Calculated properties

crystal; space group; case; method; remark; result; measured
Cs₂KMoBr₄Cl₂; I4/mmm; -; optPBE-vdW; -; calculated band gap 1.40 eV; -
hafnium tin platinum selenide (HfSnPtSe₆); -; vanadium on the Sn site in a sheet, 1 out of 4; r²SCAN; -; electron affinity 5.67 eV; -
zirconium tin oxide (ZrSnO₄); I4̄m2; (100) surface plane, thickness t = 4.0 Å; rigid-ion Morse (force field); -; surface energy 1.78 J/m2; -
sphalerite ZnTe; -; (110) surface plane, thickness t = 4.3 Å; LDA; -; electron affinity 3.04 eV; ZnTe (cubic, F-43m): electron affinity = 3.53 eV (298 K)
hafnium zinc nitride (Hf₂ZnN); R3̄m; (112̄0) surface plane, thickness t = 4.8 Å; LDA; -; density of states within about 0.2 eV of the Fermi level 0.541 states/eV per atom; -
Sr2Rh4Sn3Sb; C222; Pb substituting for Sn (5-fold site), 1 in 9; MS-PBEl; doubtful: it includes the strain energy of another functional's geometry; substitution energy 0.88 eV; -
HgGe2S2; R-3m; -; PET-OMAD-S (machine-learned potential); -; "shear modulus (Hill average) 13.29 GPa; Young's modulus (Hill average) 33.31 GPa; elastic constant C11 75.52 GPa; elastic constant C12 21.67 GPa; elastic constant C13 6.63 GPa; elastic constant C33 22.15 GPa"; -
NiAs-type SnCu; -; rhenium-on-tin substitution, site fraction 1/16; PBEsol; doubtful; substitution energy 3.76 eV; -
Cr₃W₄CN₆; P3m1; -; r²SCAN; -; bulk modulus 375 GPa; -
B₅As₃Sb₂; C2; (100) surface plane, thickness t = 15.7 Å; PET-MAD-S 1.6 (machine-learned potential); -; surface energy 1.69 J/m2; -
Cu2GeSe3; Cmc21; -; HSEsol; -; "calculated smallest direct gap 0.843 eV; hole mass (harmonic mean over directions) 0.795 m_e"; Cu2GeSe3 (Imm2): band gap = 0.78 eV (direct), hole mass = 0.4 m_e
D03 Ta₃W; -; (110) surface plane, thickness t = 4.6 Å; r2SCAN+SOC; -; surface energy 2.81 J/m2; -
Ru-Rh compound RuRh₂; I4/mmm; (001) surface plane, thickness t = 11.3 Å; r²SCAN; -; "mean distance to the nearest neighbour 2.621 Å; distance between the film's outermost nuclei 9.282 Å; shortest distance between two atoms 2.604 Å"; -
Ba₄PBiO; I4mm; (100) surface plane, thickness t = 10.2 Å; LDA; -; electron affinity 0.66 eV; -
V2AlC MAX phase; P63/mmc; Pd substituting for Al, 1 in 8; HSE06; -; density of states within about 0.4 eV of the Fermi level 0.438 states/eV per atom; -
yttrium indium nitride (YIn₃N₄); Pm3̄m; neutral V_Y center, 32-atom supercell, referenced to the pure elements; PBEsol; -; defect formation energy 9.61 eV; -